Simulation summary

Formula	Space group	Case	Theory	Magnetic moment [μB per atom]
NiCo2	Fd-3m	at the lattice parameters of RhCo2	DFT-LDA	1.35
Ti3VO8	Immm	(100) plane strained biaxially by -1.5%	HSE06 hybrid DFT	0.08